Formula	Space group	Case	Functional	Result
Hf₁₀In₃Sb₃	No. 189	neutral Oᵢ center, 32-atom supercell, referenced to the pure elements	DFT (PBEsol)	formation energy -5.1 eV
V5Ni	Cmmm	-	MEAM (force field)	shear modulus (Hill average) 73.68 GPa; Young's modulus (Hill average) 194.0 GPa; Poisson's ratio (Hill average) 0.317; longitudinal speed of sound in a polycrystal 6.461 km/s; transverse speed of sound in a polycrystal 3.346 km/s; elastic Debye temperature 472.1 K